Simulation summary

gaseous GeMeI3⁻, doublet, anion of: triiodo(methyl)germane / ωB97X-D3(BJ) / Ge Hirshfeld charge 0.13 e / methyl ligand charge (Hirshfeld) -0.18 e / minimum Hirshfeld charge on a single I atom -0.32 e / highest net charge on an individual iodine atom from Hirshfeld population analysis -0.31 e / net Hirshfeld spin population at the Ge site 0.31 / methyl Hirshfeld spin population 0.04
gaseous GeCl3(OEt)⁺, doublet, cation of: trichloro(ethoxy)germane / ωB97X-D3(BJ) (remark: the ion is at best metastable) / Ge Hirshfeld charge 0.53 e / minimum Hirshfeld charge on a single Cl atom -0.01 e / highest net charge on an individual chlorine atom from Hirshfeld population analysis 0.00 e / q_Hirshfeld(OEt) 0.47 e / net Hirshfeld spin population at the Ge site 0.01 / lowest Hirshfeld atomic spin density among the Cl atoms 0.00
gaseous GeMe2Br⁻, singlet, anion of: bromodimethylgermanium / ωB97X-D3(BJ) / Ge Hirshfeld charge -0.07 e / Hirshfeld charge per methyl ligand -0.26 e / Br Hirshfeld charge -0.41 e
gaseous GeCl4(NMe3), name: tetrachloro(trimethylamine)germanium / ωB97X-D3(BJ) / Ge Hirshfeld charge 0.41 e / minimum Hirshfeld charge on a single Cl atom -0.22 e / highest net charge on an individual chlorine atom from Hirshfeld population analysis -0.12 e / Hirshfeld charge on the trimethylamine ligand 0.18 e
gaseous Ge(dmamp)2⁺, doublet, cation of: bis(1-dimethylamino-2-methyl-2-propoxo)germanium / ωB97X-D3(BJ) / Ge Hirshfeld charge 0.45 e / Hirshfeld charge on each 1-dimethylamino-2-methyl-2-propoxo ligand 0.28 e / net Hirshfeld spin population at the Ge site 0.53 / Hirshfeld spin population on each 1-dimethylamino-2-methyl-2-propoxo ligand 0.24
gaseous GeH3(NEt2)⁺, doublet, cation of: (diethylamino)germane / ωB97X-D3(BJ) / Ge Hirshfeld charge 0.45 e / Hirshfeld charge on each terminal H atom bonded to the central Ge -0.02 e / Hirshfeld partial charge on the diethylamino group 0.59 e / net Hirshfeld spin population at the Ge site 0.03 / Hirshfeld spin density on each terminal H of the central Ge atom 0 / Hirshfeld ρ_spin(NEt2) 0.95
gaseous GeHCl⁻, doublet, anion of: chlorogermylene / ωB97X-D3(BJ) / Ge Hirshfeld charge -0.40 e / H Hirshfeld charge -0.17 e / Cl Hirshfeld charge -0.43 e / net Hirshfeld spin population at the Ge site 0.90 / net Hirshfeld spin population at the H site 0.04 / net Hirshfeld spin population at the Cl site 0.07
gaseous Ge(OMe)⁻, triplet, anion of: methoxogermanium / ωB97X-D3(BJ) / Ge Hirshfeld charge -0.56 e / Hirshfeld charge of the OMe group -0.44 e / net Hirshfeld spin population at the Ge site 1.81 / sum of Hirshfeld atomic spin populations over the methoxo ligand 0.19
gaseous GeHF2Cl⁺, doublet, cation of: chlorodifluorogermane / ωB97X-D3(BJ) / Ge Hirshfeld charge 0.78 e / H Hirshfeld charge 0.07 e / Hirshfeld atomic charge of each F -0.14 e / Cl Hirshfeld charge 0.44 e / net Hirshfeld spin population at the Ge site 0.02 / net Hirshfeld spin population at the H site 0.00
gaseous GeMe2(NH2), name: amidodimethylgermanium / ωB97X-D3(BJ) / Ge Hirshfeld charge 0.29 e / Hirshfeld charge per methyl ligand -0.09 e / net charge on the amido ligand from Hirshfeld population analysis -0.11 e / net Hirshfeld spin population at the Ge site 0.65 / spin population (Hirshfeld) of each Me ligand 0.1 / Hirshfeld-integrated spin density on the amide (NH2) ligand 0.14
gaseous Ge(SH)⁺, singlet, cation of: (sulfanyl)germanium / ωB97X-D3(BJ) / Ge Hirshfeld charge 0.80 e / hydrosulphide ligand charge (Hirshfeld) 0.20 e
gaseous GeEtCl2⁺, singlet, cation of: dichloro(ethyl)germanium / ωB97X-D3(BJ) / Ge Hirshfeld charge 0.68 e / Hirshfeld charge on the ethyl group 0.22 e / Hirshfeld atomic charge of each Cl 0.05 e